bare NiAl (110) substrate, O atom (bonded to C and Ti, and to Al of the surface; one of 3 alike) of intact adsorbed Ti(OMe)4, coverage 1.08 × 10¹⁴ cm⁻² by r²SCAN ΔSCF on r²SCAN+rVV10 geometries (remark: not checked against measurements) → core-level O 1s binding-energy shift (relative to O bonded to C and Ti in gaseous Ti(OMe)4, after adding the adsorbate-free surface's work function) -0.25 eV, initial-state part of the O 1s shift (relative to O bonded to C and Ti in gaseous Ti(OMe)4, after adding the adsorbate-free surface's work function) 1.81 eV, final-state (screening) part of the O 1s shift (relative to O bonded to C and Ti in gaseous Ti(OMe)4, after adding the adsorbate-free surface's work function) -2.06 eV
orthorhombic Hf0.5Zr0.5O2 between TiN(111) electrodes with 5.6 more O per nm², O atom (bonded to 3 Ti at 2.03 to 2.64 Å and 2 Hf at 2.14 to 2.27 Å; 2.3 Å from the defect's centre; 1.5 Å into the orthorhombic Hf0.5Zr0.5O2 from the electrode's outer plane that the polarization points towards) at F on O's site (2.0 Å into the orthorhombic Hf0.5Zr0.5O2 from the electrode's outer plane that the polarization points towards) in a stack by PBEsol ΔSCF on r²SCAN geometries (remark: atoms' shifts narrowly missed their lab check; one small model of the interface; the oxide has a head-to-head domain wall) → core-level O 1s binding-energy shift (relative to the same atom without the defect) -0.29 eV, initial-state part of the O 1s shift (relative to the same atom without the defect) -0.38 eV, final-state (screening) part of the O 1s shift (relative to the same atom without the defect) 0.09 eV
diamond cubic Si [Fd-3m, cubic], C–O complex (C<sub>i</sub>–O<sub>i</sub>), charge 0, atom: O with 3 Si at 1.75 to 1.86 Å, part of the defect by r²SCAN ΔSCF (remark: such values missed their lab check; one k-point can split like atoms by about 0.3 eV) → core-level O 1s binding-energy shift (relative to interstitial O at charge 0) 1.47 eV, initial-state part of the O 1s shift (relative to interstitial O at charge 0) 1.77 eV, final-state (screening) part of the O 1s shift (relative to interstitial O at charge 0) -0.30 eV
amorphous InGaZnO<sub>4</sub>, O atom (neighbours Zn at 2.02 Å (which has 4 O), In at 2.11 Å (5 O), In at 2.12 Å (5 O), In at 2.27 Å (5 O); 2.54 Å from the defect) at an O vacancy (charge +2; the missing O was bonded to 3 In; nearest metals In at 2.1 Å, In at 2.2 Å, In at 2.2 Å, Zn at 3.0 Å and In at 3.2 Å) by HSE06 ΔSCF on r²SCAN geometries (remark: not checked against measurements; a learned potential made the glass; without the cell's charged background, about 0.2 eV higher per unit of positive charge) → core-level O 1s binding-energy shift (relative to its element's mean in the defect-free film) 0.37 eV